r²SCAN gives PbCdO3 (space group #62) a calculated lowest direct energy gap with spin–orbit effects of 0.18 eV. r2SCAN+rVV10 predicts that C4H14Cl2N2 (space group #14) has a calculated smallest valence-to-conduction band separation at the same k-point of 6.07 eV. r²SCAN predicts that Cu10Fe2Sb4S13 (space group #121) has a first-neighbor distance r(Cu–S) of 2.24 angstrom, a first-neighbor distance r(Fe–S) of 2.24 angstrom and a first-neighbor distance r(Sb–S) of 2.44 angstrom. r²SCAN predicts that Ca2Y3Pt2 (space group #12) has a second-order elastic constant C11 of 68.2 GPa, a second-order elastic constant C12 of 33.9 GPa, a second-order elastic constant C13 of 26.7 GPa, a second-order elastic constant C22 of 86.4 GPa, a second-order elastic constant C23 of 36.6 GPa and a second-order elastic constant C33 of 85.2 GPa. r²SCAN gives Ca3Ir2Si4 (space group C2/m) an interband contribution to ε_2 at 3 eV of 11 and an interband contribution to ε_2 at 5 eV of 7.3. r2SCAN+U+rVV10 predicts that (NH4)2CrF5·6H2O (space group #165) has a zz component of the N electric-field-gradient tensor in its principal axis system of 0.111 ×10²¹ V/m², a N quadrupolar asymmetry parameter η_Q of 0.01, a N NQCC (absolute value) of 0.055 MHz, a N NQR frequency ν_NQR (highest line) of 0.041 MHz, a zz component of the Cr electric-field-gradient tensor in its principal axis system of 0.58 ×10²¹ V/m² and a Cr quadrupolar asymmetry parameter η_Q of 0.00. r²SCAN gives LiYHf2N4 (space group #63) a m_e* of 0.43 m0. r²SCAN predicts that LuGa (space group Cmcm) (remark: metallic, and in good metals electrons carry most of the heat) has a bulk/shear modulus ratio of 1.48, a longitudinal wave velocity of 4.04 km/s, a speed of sound (transverse waves) of 2.41 km/s, a v_m of 2.67 km/s, a characteristic Debye temperature Θ of 284 K and a minimal lattice thermal conductivity (k_min) of 0.63 W/m-K.